DFT results

Crystal, Case, Theory, Remark, Reactive adsorption energy E_ads vs. gas-phase adsorbate (more negative = stronger binding) [eV]
HCl on clean monoclinic HfO2(-111), "coverage 0.76 per nm², reacted: split into Cl (on Hf) and H (on O), 1 Cl-H bond opened", rev-vdW-DF2//r²SCAN+rVV10, not checked against measurements, -1.91